{"formula": "wurtzite AlN", "case": "Zn_{Al}-H_{i} associate, charge -1, spin 1/2, about Cs symmetry, nucleus: N with 4 Al at 1.88 to 1.91 Å, 2.33 Å from the atom with the most spin", "xc": "HSE06", "remark": "this charge is never the stable one", "¹⁴N principal hyperfine coupling constant (smallest in magnitude) [MHz]": 5.67, "principal component of A(¹⁴N) with the second-largest magnitude [MHz]": 5.73, "A(¹⁴N) principal value (largest in magnitude) [MHz]": 14.5, "core-polarization contribution to the ¹⁴N isotropic hyperfine coupling constant [MHz]": -2.58}
{"formula": "wurtzite GaN", "sg": "P6_3mc, #186", "case": "B_{Ga}-Mn_{Ga} associate, charge +1, spin 3/2, about C1 symmetry, nucleus: N with 1 Mn at 1.88 Å and 3 Ga at 2.00 to 2.01 Å, 1.88 Å from the atom with the most spin", "xc": "HSE06", "¹⁴N principal hyperfine coupling constant (smallest in magnitude) [MHz]": -0.76, "principal component of A(¹⁴N) with the second-largest magnitude [MHz]": -2.07, "A(¹⁴N) principal value (largest in magnitude) [MHz]": -9.12, "core-polarization contribution to the ¹⁴N isotropic hyperfine coupling constant [MHz]": 2.15}